Simulation summary

We ran r2SCAN solubility by mass action in a pair-diffusion simulation on 20 nm of silicon doped with arsenic to 1×10²¹ cm⁻³ over a background indium concentration of 1×10¹⁸ cm⁻³ following a 0.062 s anneal at 1150 °C with 3 times the interstitial density and found that its active surface dopant concentration N<sub>s</sub> is 16.6 10¹⁹ cm⁻³.
We ran r2SCAN meta-GGA on the nickel boride Ni<sub>5</sub>B<sub>2</sub> in C2/c and found that its volume per atom is 9.1 Å^3/atom.
We ran DD-r2SCANH on kyanite (Al<sub>2</sub>SiO<sub>5</sub>) and found that its DD-r²SCANH E<sub>g</sub>(min. direct) − E<sub>g</sub>(fundamental) is 0.12 eV.
We ran r2SCAN meta-GGA on the gadolinium nickel arsenide GdNiAs in P-6m2 and found that its elongation of the equilibrium crystal shape is 1, its equilibrium morphology flatness is 1.11, its surface energy weighted by Wulff facet area fractions is 1.29 J m-2, its formation energy E<sub>f</sub> of 5 nm NPs is -0.938 eV per atom, its sphericity of the equilibrium crystal shape is 0.92 and its proportion of the equilibrium crystal habit covered by {0001} faces is 0.0 %.
When the (0001) surface of AgTi2TaS6 in R-3 (another cut) is calculated with r2SCAN+rVV10, the surface energy σ is 0.51 J m-2.
When YO(OH) in Pnma is calculated with r2SCAN+rVV10, the calculated smallest direct band-gap energy E<sub>g</sub>,dir is 4.77 eV.
When Al<sub>12</sub>Ga<sub>24</sub>N<sub>36</sub> doped with magnesium is calculated with VASP (PBE+U), the defect energy level relative to the valence band maximum is 0.3891 eV, the base-10 logarithm of the hole capture coefficient is -4.73 cm³/s, the energy of the luminescence band is 3.03 eV and the radiative electron capture rate constant is 0.601 10⁻¹³ cm³/s.
When the (110) surface of ZnO in F-43m is calculated with RPBE, the adsorption energy of atomic oxygen at the GGA-RPBE level is 3.55 eV.